Computed values

Calculations on the reaction Rh(cod)(Cp)* → Rh(Cp)* + cod* on Rh(211) precovered with 11.2 H per nm² (1.78 nm² cell, cod: 1,5-cyclooctadiene) with harmonic transition-state theory on rev-vdW-DF2 (remark: this method missed its lab check on clean surfaces' barriers; DFT didn't follow the whole path; may be too fast, as any rise to the separated fragments isn't counted) yield a log10 of the reaction probability per collision from the gas (300 °C, if the layer doesn't block it) of -0.1.

Calculations on an In vacancy near the pseudomorphic In₀.₅Ga₀.₅As/InP(001) interface (interface 1, 8.1 Å into In₀.₅Ga₀.₅As, 4×As coordination) with r²SCAN (remark: one site in one model; the defect moves or rebonds away from this site; the same calculation in HSE06 missed its lab check) yield an effective correlation energy U (charge -1) of 0.24 eV.

Calculations on a Ga atom (bonded to 4 O at 1.80 to 1.91 Å) in a-InGaO (In:Ga = 3:1) (sample 8, generated by quenching, no defect introduced) with r²SCAN (remark: such values missed their lab check; a learned potential made the glass) yield a quadrupole coupling C_Q of ⁷¹Ga of -24.7 MHz and a field-gradient asymmetry η of 0.32.

With r²SCAN, we obtain for a recoiling S atom in MoS2 (2H polytype, bonded to 3 Mo, 150-atom cell at 0 K, at r2SCAN+rVV10's lattice, kicked along [-1 0.24 0.76 0.03], 38° from pointing at a bonded neighbour, on a line that passes 0.9 Å from the S atom 3.0 Å ahead, one trajectory after a recoil of 18.8 eV) (remark: not checked against measurements) an energy stored in the relaxed damage of 6.01 eV.

With r2SCAN molecular dynamics, we obtain for the recoil ejection of AlF from the surface of reconstructed OH-terminated amorphous Al₂O₃ surface after OH-to-F exchange at 5.4 nm⁻² (collective kick of the AlF unit (shared ligands in) along the surface normal, outward, 3 Al–O and 1 F–Al bonds to the surface, Al at −2.24 Å relative to the highest atom, 1.11 nm² cell, 0 K) (remark: not checked against measurements; a learned potential made the glass) an outward kinetic energy left to the AlFO once it has escaped (estimated after a recoil of 21.57 eV) of 0.28 eV.

Calculations on interstitial oxygen in low-density amorphous InGaZnO₄ (5.53 g/cm³) (at a site where it rests at charge 0 as a peroxide ion, with O bonded to Zn at 2.06 Å, Ga at 2.28 Å, In at 2.38 Å, and O bonded to Zn at 2.01 Å, In at 2.19 Å) with HISS (remark: a learned potential made the glass; not checked against measurements, and a related check on crystals missed; a single hole may be bound too weakly; one site in one model) yield an effective correlation energy U of 0.36 eV.

With HSE06 on r2SCAN geometries, we obtain for a Zn atom (bonded to 5 O; 3.22 Å from the defect) at interstitial H (charge +1; as a hydroxyl; nearest metals In at 2.5 Å, Zn at 2.5 Å, Zn at 2.6 Å, Zn at 2.8 Å and Zn at 2.8 Å) in a-InZnO (In:Zn = 1:5) (remark: such values missed their lab check; a learned potential made the glass; includes a lasting rearrangement of the glass; the sign means little, as η is near 1) a quadrupole coupling C_Q of ⁶⁷Zn of -7.1 MHz.

Calculations on interstitial helium (Heᵢ) diffusion in palladium silicide (space group P6̄2m) with r²SCAN (remark: not checked against measurements) yield a migration barrier for diffusion within the (001) plane (without zero-point energy) of 1.74 eV and a migration barrier for diffusion within the (001) plane (with zero-point energy) of 1.75 eV.

Calculations on a (0001) slab in vacuum with 6 cation layers cleaved from bulk wurtzite ZnO (space group P6_3mc) (2×2 slab, positive and negative faces covered with OH⁻ and H⁺, respectively, at 2 per 36 Å² each) with r2SCAN+rVV10 (remark: not checked against measurements; the bare film is only metastable) yield an energy change from the bare film (per pair of charges put on the faces, taking up H2O, negative if favorable) of -3.107 eV.

Calculations on missing oxygen atom in amorphous Ga-Sn oxide with an Ga-to-Sn atomic ratio of 1:1 (EF − E_CBM = 0, Δμ = 0 with respect to ½O₂) with HSE06 (remark: a learned potential made the glass; not checked against measurements; some of its traps are shallow in r2SCAN, and may ionise in a larger cell; at some sites another trap is over 1 eV lower) yield a standard deviation over sites of the formation energy (charge 0) of 0.57 eV.

Calculations on the Al-terminated NiAl(100) slab with Sn substituted at one Al site 5.7 Å below the surface with rev-vdW-DF2 yield a height of Sn above the clean surface's top atoms of -5.68 Å, a displacement of Sn from the lattice site of 0.05 Å, a distance from Sn to the nearest Ni of 2.57 Å, a distance from Sn to the nearest Al of 2.92 Å, a Bader charge of Sn of 0.12 e and a largest displacement of a host atom of 0.13 Å.

Calculations on copper at the magnesium position in magnesium oxide (charge -1, atom: Mg with 6 O at 2.00 to 2.11 Å, 4.2 Å from the defect) with r2SCAN ΔSCF (remark: such values missed their lab check, which had only other elements; the frozen core may make Mg's shifts 10 to 20% too large) yield a core-level Mg 2p binding-energy shift (relative to the perfect crystal) of -0.56 eV, an initial-state part of the Mg 2p shift (relative to the perfect crystal) of -0.50 eV and a final-state (screening) part of the Mg 2p shift (relative to the perfect crystal) of -0.06 eV.